Q: What does r²SCAN+U give for O$_{13}$P$_{3}$V$_{3}$ [P2$_{1}$/m]?
A: The mean electron mass is 12.00 m_e.

Q: What does r2SCAN give for F$_{6}$GaRb$_{3}$ [P2$_{1}$/c]?
A: The mean electron mass is 0.51 m_e.

Task: estimate the r²SCAN+U result for Br$_{8}$In$_{2}$SrU [P-1].
Answer: mean electron mass 38.00 m_e

Q: What does r²SCAN+U give for TlMnF4·H2O [C2/c]?
A: The mean electron mass is 3.70 m_e.

Task: estimate the r²SCAN+rVV10 result for As$_{2}$CaSrZn [Cmc2$_{1}$].
Answer: mean electron mass 0.33 m_e

Task: estimate the r²SCAN+U result for CrCu$_{2}$Mn$_{3}$O$_{24}$P$_{6}$ [P1].
Answer: mean electron mass 5.80 m_e

Task: estimate the r²SCAN+rVV10 result for C$_{6}$H$_{8}$Cl$_{4}$N$_{4}$Pt [C2/c].
Answer: mean electron mass 2.20 m_e

Q: What does r²SCAN+U give for CoO$_{6}$TaTi [P4$_{2}$nm]?
A: The mean electron mass is 1.10 m_e.

Q: What does r²SCAN+U give for SrCaVF6 [P-31c]?
A: The mean electron mass is 0.57 m_e.

Task: estimate the r²SCAN+U result for LiNiO$_{4}$Pa [Imma].
Answer: mean electron mass 12.00 m_e

Q: What does r2SCAN give for Bi16O25 [I-42m]?
A: The mean electron mass is 9.00 m_e.

Q: What does r²SCAN+rVV10 give for Hf$_{2}$S$_{6}$Ti [C2/m]?
A: The mean electron mass is 0.91 m_e.